Simulation summary

Calculations on a hydroxyl's O at interstitial H (charge -1; with two electrons trapped on metals) in amorphous Ga2O3 with LAK ΔSCF on r2SCAN geometries (remark: a learned potential made the glass; some sites may ionize in a larger cell; most sites include a lasting rearrangement of the glass) yield a 1-sigma scatter of the oxygen 1s core-electron binding energy shift (ΔCEBE) across 34 sites of 0.54 eV.

With r2SCAN ΔSCF, we obtain for the O atom (of those within 4 Å) whose 1s level changes most at an O vacancy holding one H (charge -1; with two electrons trapped on metals) in amorphous In-Zn oxide (In:Zn = 1:5) (remark: not checked against measurements; a learned potential made the glass; most sites may ionize in a larger cell; some sites include a lasting rearrangement of the glass; most sites are probably less stable than at charge +1) a 1-sigma scatter of the oxygen 1s core-electron binding energy shift (ΔCEBE) across 19 sites of 0.30 eV.

With LAK ΔSCF on r2SCAN geometries, we obtain for a hydroxyl's O at interstitial H (charge +1) in amorphous ternary oxide containing gallium and zinc in a mole ratio of 1 to 5 (remark: a learned potential made the glass; some sites include a lasting rearrangement of the glass) a 1-sigma scatter of the oxygen 1s core-electron binding energy shift (ΔCEBE) across 28 sites of 0.43 eV.

With HSE06 ΔSCF on r2SCAN geometries, we obtain for the O atom (of those within 4 Å) whose 1s level changes most at interstitial H (charge -1) in In-Ga-Zn oxide (amorphous, 1:1:2 metal atomic ratio) (remark: not checked against measurements; a learned potential made the glass; some sites include a lasting rearrangement of the glass; most sites probably have a lower form) a 1-sigma scatter of the oxygen 1s core-electron binding energy shift (ΔCEBE) across 33 sites of 0.39 eV.